Ru2Ni3Cu2 in R-3m, (11-20) surface, 5.2 Å film; MACE-MPA-0 (machine-learned potential); surface energy γ 2.13 J/m^2
Ti2Pt2InBi in I-42d, (110) surface, 8.8 Å film; rMS-RPBEl (remark: doubtful: it includes the strain energy of another functional's geometry); surface energy γ 1.47 J/m^2
monoclinic Cu₂Ac₂O₅ in C2/m; MACE-MPA-0 (machine-learned potential) (remark: without LO-TO splitting); highest Γ-point phonon frequency 543 cm⁻¹
Mg2Rh3Ge2 in R-3m, (10-11) surface, 7.2 Å film; r2SCAN+SOC; E_vac − EF 4.32 eV
orthorhombic Ga₆InP₇ in Imm2, neutral point defect V_P (site 4 of 4), vs. pure elements, 28 atoms/cell; r²SCAN; formation energy E_f 3.01 eV
orthorhombic germanium dioxide in Pnma; LDA (remark: doubtful: it includes the strain energy of another functional's geometry); formation enthalpy -1.85 eV atom⁻¹ [expt.: GeO2 (phase not stated): formation enthalpy -580 kJ/mol (298 K)]
CaIrO3-type magnesium metagermanate, point defect Pb_Ge, 1 of 6 replaced; vdW-DF3-opt2; substitution energy E_sub 3.49 eV
tetragonal HgRb₂GeSe₄ in I4̄, (100)-oriented surface, 11.6 Å thick film; mBEEF (remark: doubtful: it includes the strain energy of another functional's geometry); surface energy γ 0.16 J/m^2